First-principles data

When Hf3Co2RuB3 (Amm2) is calculated with r²SCAN (remark: doubtful: it includes the strain energy of another functional's geometry), the mixing energy relative to HfRuB and HfCoB in the P-62m structure is 12.28 meV atom⁻¹.